MACE-MPA-0 (machine-learned potential) run on Cd8PdNi3 (space group Pm-3m), at the lattice parameters of Ni3PdIn8 finished: lowest optical-branch frequency at the BZ center (negative for an imaginary mode) = 64.68 1/cm